Formula & Space group & Case & Method & Remark & Result \\
\hline
WMoTe4 & P-3m1 & neutral Mo interstitial, 36-atom cell, from the pure elements & PBE & doubtful: it includes the strain energy of another functional's geometry & defect formation energy 3.44 eV \\
TiO & P-62m & (10-11) surface, 4.7 Å film & PBEsol & - & mean distance to the nearest neighbour 1.944 Å; distance between the film's outermost nuclei 4.059 Å; shortest distance between two atoms 1.892 Å \\
ordered Sr0.5Ca0.5H2 & P4/mmm, no. 123 & O incorporated on the H sublattice (O(H)), x_O = 12.5% & PBEsol & - & lattice constant a 3.966 Å; lattice constant c 5.573 Å; mean distance from the doped site to its 10 nearest neighbours 2.624 Å; change in volume per atom 0.578 % \\
InYAl2N4 & P3m1 & (11-20) surface, 5.1 Å film & PBE0@PBE & - & electron affinity 2.82 eV \\